DFT results

single Ta adatom at an A step (with a square microfacet) of Hf(0001) / PBEsol (remark: functionals disagree on its spin) / d_NN(Hf) at the step foot: 2.75 angstrom / absolute value of the Hirshfeld magnetic moment at the step's foot: 0.00 μ_B